First-principles data

Ag2SbBS4 in Pmn21, neutral Sb vacancy, 32-atom cell
functional: hybrid DFT (HSE06)
computed largest E_g near the Fermi energy: 1.577 eV
computed energy gap between occupied and unoccupied states: 0.000 eV

Ga6PAs5(010) slab in Cm, no. 8, 11.9 Å thick film
functional: PBEsol+D3(BJ)
computed min. direct gap: 1.167 eV

Sr2Pd3AuSnGe3 in Cm, no. 8
functional: hybrid DFT (HSE06)
DOS within ~0.4 eV of E_F: 0.386 states/eV per atom

Ba3InSb2O9 in P-3m1, no. 164, Vac_{O}× center (next to 1 In and 1 Sb), 45-atom cell, μ_i = μ_i(pure element)
functional: MACE-MPA-0 (machine-learned potential)
ΔE_f: 3.39 eV

D022 VAl3 in I4/mmm, Ir substituting for V, 1 in 9
functional: SOGGA11
energy of substitution: -0.34 eV

CaYAgCu in F-43m, no. 216, Pb_{Ag} center, 1/8 substitution
functional: DFT (LDA)
DOS within ~0.4 eV of E_F: 0.677 states/eV per atom

Ta3Ru4Al in P4/mmm
functional: DFT-PBEsol
average volume per atom: 15.0 Å³ per atom

mullite-type Bi2Fe4O9, N_{O} center (site 3 of 4), 1/18 substitution
functional: DFT (r2SCAN)
remark: not the ground state
energy of substitution: 4.13 eV

Co5NiS8 in I-4m2, no. 119, Ni_{S}× center (next to 3 Co and 1 Ni), simulation box of 28 atoms
functional: DFT (r2SCAN)
average outward relaxation of the first-neighbor shell around the defect: 0.114 angstrom
max. displacement of host atoms: 0.264 angstrom

AgCuAl2S4 in I-42m, no. 121
functional: HLE16
conduction-band effective mass: 0.34 m_0

Sc4TiSb5 in I4/mmm, (001) surface, 14.4 Å film
functional: PBEsol+DMFT
largest paramagnetic-state d-shell local moment at long times: 0.371 Bohr magnetons
maximum equal-time d-shell moment: 1.651 Bohr magnetons
ratio of the quasiparticle effective mass to the band mass: 1.233

PdSe2 in Pa-3, V substituting for Pd, 1 in 8
functional: TASK
DOS within ~0.4 eV of E_F: 0.585 states/eV per atom